Computed values

- Mg4AuCu2Al (#12): GGA-PBEsol bulk modulus B 72 GPa
- ZnBi2 (#164): vdW-DF2 bulk modulus B 21 GPa
- BeCd5S2Te4 (P3m1): PET-OMat-S (machine-learned potential) bulk modulus B 41 GPa
- LaPd5 (#216), keeping the LaCu5 lattice: r²SCAN bulk modulus B 292 GPa
- Ag2Cu3 (#166), keeping the Rh2Cu3 lattice: r²SCAN bulk modulus B 222 GPa
- Ir7Pd2 (#189), keeping the Ni7Pd2 lattice: PET-OMat-S (machine-learned potential) bulk modulus B 757 GPa
- Y4AsP2Sb (#74), Imma ordering, 62% unlike pairs: MACE-MPA-0 (machine-learned potential) bulk modulus B 76 GPa
- GeSSe (#3): DFT-LDA bulk modulus B 36 GPa